DFT results

| Formula | Space group | Method | Crystal density [g/cm^3] | Energy above the lowest-energy combination of other phases [meV per atom] | Cohesive energy (E_coh) [eV per atom] |
|---|---|---|---|---|---|
| CsKHfO3 | I4mm | DFT (r2SCAN) | 5.81 | 101 | 5.36 |